Task: estimate the r²SCAN result for N on O's site in amorphous InGaZnO4 of low density (4.75 g/cm³) (remark: a learned potential made the glass; not checked against measurements, and a related check on crystals missed; the sites that gave a value needn't be typical).
Answer: standard deviation over sites of the reaction energy for filling the O vacancy from ½N2 (charge +2 when empty, -1 when filled, Fermi level at the CBM) 0.60 eV